Computed values

Q: What does PBEsol on r²SCAN geometries give for Mn on Mo's site in MoP in P-6m2 (rich limits set by the pure elements or spontaneous vacancies, ignoring other compounds) (remark: not checked against measurements)?
A: The solution energy of Mn under Mo-rich conditions, relative to bulk Mn is 0.96 eV and the solution energy of Mn under P-rich conditions, relative to bulk Mn is -0.57 eV.

Q: What does r2SCAN give for N impurity at a Σ19 [11̄0](331) symmetric tilt GB in fcc Cu (most stable interstitial site, one solute atom per 1.11 nm²) (remark: this method missed its lab check)?
A: The segregation energy relative to an interstitial site in bulk Cu (negative = favorable segregation) is -0.70 eV.

Q: What does r2SCAN give for the V_Ru–Br complex in Ru₂Al₃ in I4/mmm (Br next to 4 Ru and 5 Al, one Al atom moved from its own site to a site of Ru, including the vacancy's formation, Br taken from Br2 gas, removed Ru referred to the pure element) (remark: not checked against measurements)?
A: The solution energy without ZPE correction is 4.44 eV and the heat of solution with zero-point correction is 4.47 eV.

Task: estimate the r²SCAN on r²SCAN+rVV10 geometries result for a surface N atom (bonded to 2 Si, and to Zr of the adsorbate; 0.3 Å below the adsorbate-free surface's top heavy atom; one of 3 alike) beside intact adsorbed ZrCp(NMe2)3 on bare β-Si3N4(0001) (coverage 0.67 per nm²) (remark: the surface is metastable, as it has a lower form; partly dissociated, with a bond stretched by over 18%).
Answer: N Bader charge (ground state) -2.14 e, QTAIM charge of N in the presence of the core hole, including the hole's charge -1.64 e and CLS_max − CLS_min for N 1s over like atoms (initial state) 0.21 eV

Q: What does DD-PBE0 on HSE06 geometries give for Bi on Si's site in Si2N2O in Cmc21 (charge 0, spin 1/2, about C1 symmetry)?
A: The total spin population on the Bi atoms is 0.22 electrons, the total spin population on the N atoms is 0.45 electrons, the total spin population on the O atoms is 0.31 electrons and the total spin population on the Si atoms is 0.01 electrons.

Task: estimate the r²SCAN on HSE06 geometries result for hafnium-site titanium (TiHf) in hafnium silicate in I4₁/amd (charge -1, spin 1/2, about D2d symmetry, nucleus: Ti with 8 O at 2.12 to 2.27 Å, part of the defect and with the most spin) (remark: transition-metal guests' couplings missed their lab check; much of the isotropic part may be the PAW potential's error; the orbital term is left out, and may be large; in a test radical the isotropic part was over 25% off the all-electron value).
Answer: isotropic hyperfine parameter a for ⁴⁷Ti 26.0 MHz

Task: estimate the harmonic transition-state theory on r²SCAN+rVV10//rev-vdW-DF2 result for the reaction Rh(cod)(Cp)* → Rh(cyclo[CH2CH2CHCHCH2CHCHCH])(Cp)* + H* on Rh(211) precovered with 7.9 O per nm² (1.78 nm² cell, cod: 1,5-cyclooctadiene) (remark: the same calculation in rev-vdW-DF2 missed its lab check on clean surfaces' barriers; the surface itself rearranges; the layer rearranges into a higher form than its reference, and a lower one may exist; an adsorbate's ring lies on the surface, and has nearly left its metal; the barrier may be too high, as the path starts above the reactants' lowest state; the slab's lower magnetic state isn't used; may be too fast, as any rise to the separated fragments isn't counted).
Answer: log10 k_fwd (s⁻¹) at 200 °C 2.2, log10 k_fwd (s⁻¹) at 300 °C 4.0 and log10 k_fwd (s⁻¹) at 400 °C 5.3

Q: What does DD-PBE0 on HSE06 geometries give for interstitial silicon (Siᵢ) in 4H-silicon carbide (4H polytype, charge +1, spin 1/2, about C1 symmetry, nucleus: C with 4 Si at 1.82 to 1.89 Å, 3.71 Å from the atom with the most spin) (remark: this charge is never the stable one; probably depends on the cell's size; sensitive to the k-mesh)?
A: The carbon-13 contact hyperfine coupling is 42.4 MHz, the ¹³C anisotropic hyperfine parameter b (A∥ = a + 2b) is 0.37 MHz and the spin-up minus spin-down electron count in the atom's Voronoi cell is 0.011 electrons.